Calculated properties

PBEsol predicts that PtNi$_7$ (No. 187) has a lowest zone-center optical phonon frequency (negative if imaginary) of 111.2 cm⁻¹. PET-OMat-S (machine-learned potential) gives Mg$_2$Cd$_3$S$_3$Se$_2$ (No. 160) a lowest zone-center optical phonon frequency (negative if imaginary) of 28.63 cm⁻¹. PET-OMat-S (machine-learned potential) gives Fe$_7$InN$_2$ (No. 225) a lowest zone-center optical phonon frequency (negative if imaginary) of 98.41 cm⁻¹. MACE-MPA-0 (machine-learned potential) gives ScPt$_2$Zn (No. 123) a lowest zone-center optical phonon frequency (negative if imaginary) of 87.14 cm⁻¹. MACE-MPA-0 (machine-learned potential) predicts that Pb2Hg2STe3 (C2/m) has a lowest zone-center optical phonon frequency (negative if imaginary) of -47.21 cm⁻¹. MACE-MPA-0 (machine-learned potential) gives Nb2Si3C5 (I-4m2) a lowest zone-center optical phonon frequency (negative if imaginary) of 67.77 cm⁻¹. PBEsol gives Ba$_4$AsSe$_3$ (No. 221) a lowest zone-center optical phonon frequency (negative if imaginary) of 45.79 cm⁻¹. MACE-MPA-0 (machine-learned potential) predicts that Ta$_7$Nb (No. 47) has a lowest zone-center optical phonon frequency (negative if imaginary) of 53.34 cm⁻¹.